First-principles data

crystal  case  theory  remark  apparent activation energy relative to the separated reactants [eV]  barrier height measured from the adsorbed state [eV]  increase in TS energy caused by the inhibitor, relative to the uninhibited surface, each at its best site [eV]  ΔE_rxn (separated reactants → adsorbed products) [eV]  ΔE_rxn (separated reactants → separated products) [eV]
a-SiO2 with a surface OH coverage of 4.1 per nm²  reaction O-H* + MoCl5 → O-MoCl4* + HCl at a full inhibitor layer of 1,2,4-triazole (bound by triazole + OH* → C2H2N3* + H2O; 3.4 per nm²), slab cell with a surface area of 1.45 nm²  optB88-vdW//r²SCAN+rVV10  not checked against measurements; one patch of a glass that a learned potential made; the slab has a lower form  1.90  3.46  2.52  0.23  0.72